DFT results

## unpassivated GaP(110) surface, etch step *GaCl2 + Cl2(g) → *GaCl2-Cl + Cl (on 1 P), where Cl is shared with Ga (Cl2 splitting its Cl-Cl bond; once the site has reacted with 2 Cl2), lateral cell size: 1.25 nm²
r2SCAN+rVV10 results
bond length d_Ga–Cl in the product for the bond formed in the reaction: 2.39 Å